DFT results

ordered W0.8Mo0.2C in Amm2 was studied in PBEsol, where its electron-phonon resistivity at 300 K equals 10.4 μΩ·cm.

ZrNi4Ag in F-43m (under biaxial strain of -1.2% in the (001) plane) was studied in r2SCAN, where its electron-phonon resistivity at 300 K equals 12.1 μΩ·cm.

Within r2SCAN, TiAl2Si in I-4m2 (lattice fixed to that of ZrAl2Si) (remark: doubtful) is found to have an electron-phonon resistivity at 300 K of 60.3 μΩ·cm.

Within r2SCAN, YTiPt4Al2 in P-6m2 is found to have an electron-phonon resistivity at 300 K of 31.3 μΩ·cm.

Ba3Si5 in P-62m was studied in PBEsol, where its electron-phonon resistivity at 300 K equals 131.9 μΩ·cm.

MoPtNi2 in I-4m2 was studied in PBEsol, where its electron-phonon resistivity at 300 K equals 23.7 μΩ·cm.

Hf2WIn in P4/mmm was studied in PBEsol, where its electron-phonon resistivity at 300 K equals 27.6 μΩ·cm.

Within r2SCAN, SrPd2Ga in R-3m is found to have an electron-phonon resistivity at 300 K of 11.9 μΩ·cm.